Calculated properties

According to transition-state theory on ωB97M-V//r2SCAN+rVV10, the reaction O-[C5H13O2Si]* + Hf(NEtMe)4 → O-Hf(NEtMe)3* + [C5H13O2Si]NEtMe* (Hf(NEtMe)4 = tetrakis(ethylmethylamido)hafnium) at a full inhibitor layer of trimethoxy(propyl)silane (bound by Si(nPr)(OMe)3 + H* → SiC5H13O2* + CH4O; 2.5 per nm²), less one molecule per cell, on amorphous HfO2 with 6.7 OH per nm² (1.19 nm² cell, gas at 10 Pa) (remark: not checked against measurements; a by-product's leaving isn't counted; an unconfirmed saddle; crowded by its periodic images; one patch of a glass that a learned potential made; other bonds change too; the product can fall back, so it assumes a further step that takes 1 s; with estimated vibrations) has a common logarithm of the net per-site reaction rate in s⁻¹ at 150 °C, competition from other reactions ignored of -15.2, a common logarithm of the net per-site reaction rate in s⁻¹ at 250 °C, competition from other reactions ignored of -15.8 and a common logarithm of the net per-site reaction rate in s⁻¹ at 350 °C, competition from other reactions ignored of -16.2.
At the optB88-vdW//r2SCAN+rVV10 level, the reaction CH3S* + H2 → MeSH + H* at a full inhibitor layer of methanethiol (bound by MeSH → CH3S* + ½ H2; 8.1 per nm²) on bare W(110) surface (1.48 nm² surface unit cell) (remark: r2SCAN+rVV10 missed its lab check on layers' densities and losses; a higher saddle may lie on the way) shows a surface reaction barrier starting from the adsorbed state of 1.43 eV and a transition-state energy referenced to the reactants at infinite separation of 1.35 eV.
At the r2SCAN+rVV10 level, the reaction Ru(EtCp)2 → C14H17Ru* + H* (by C-H scission; Ru(EtCp)2 = bis(ethylcyclopentadienyl)ruthenium) at a full inhibitor layer of 1-hexene (bound by BuCHCH2 → C6H11* + ½ H2; 2.7 per nm²), less one molecule per cell, on bare Cu(111) surface (1.48 nm² surface unit cell) (remark: not checked against measurements; an unconfirmed saddle) shows a transition-state energy referenced to the reactants at infinite separation of 0.10 eV, a surface reaction barrier starting from the adsorbed state of 1.34 eV and a shift of the transition-state energy by the inhibitor, inhibited less uninhibited surface, each at its best site of 0.14 eV.
According to optB88-vdW//r2SCAN+rVV10, the reaction Hf(MeCp)2Me2 → Hf(MeCp)2Me* + Me* (Hf(MeCp)2Me2 = dimethylbis(methylcyclopentadienyl)hafnium) on bare Ru(0001) surface (1.57 nm² surface unit cell) (remark: not checked against measurements; other bonds change too) has a ΔE, separated reactants → adsorbed products, annealed surface of -3.43 eV.
At the r2SCAN+rVV10 level, the reaction O-H* + RuO4 → O-RuO3(OH)* at a full inhibitor layer of (dimethylamino)dimethyl(octyl)silane (bound by SiMe2(nOct)(NMe2) + H* → SiC10H23* + C2H7N; 2.8 per nm²) on amorphous SiO2 with 4.1 OH per nm² (1.45 nm² cell) (remark: not checked against measurements; one patch of a glass that a learned potential made; the slab has a lower form) shows a ΔEr for forming the adsorbed products from the non-interacting reactants of 1.03 eV.
According to optB88-vdW//r2SCAN+rVV10, the reaction [C8H18O3P]* + Mo(CO)6 → [C8H18O3P]Mo(CO)5* + CO at a full inhibitor layer of octylphosphonic acid (bound by OctPO3H2 → PC8H18O3* + ½ H2; 5.0 per nm²) on TiN (100), bare (1.78 nm² surface unit cell) (remark: not checked against measurements; from a constrained structure, not a true saddle) has a transition-state energy referenced to the reactants at infinite separation of 3.40 eV and a surface reaction barrier starting from the adsorbed state of 3.97 eV.